the gas-phase ion-pair formation e⁻ + RuO3 → RuO2⁺ + O⁻ + e⁻ / ωB97M-V//ωB97X-D3(BJ) (remark: not checked against measurements; unsure, as CCSD(T) disagrees) / minimum energy thermochemically required for the reaction at 0 K 12.48 eV
the aqueous cleavage of the Si-H bond of Si(NH2)3-H (a cluster model of hydrogen-rich nitride or polysilazane) by water, 3 further explicit waters, in pure water, associative path / B3LYP-D4/C-PCM (remark: this method missed its lab check; probably overstates the barrier, as another protonated group would leave first) / rise in G at 25 °C evaluated between the same two points as the ωB97M-V barrier 98.4 kJ/mol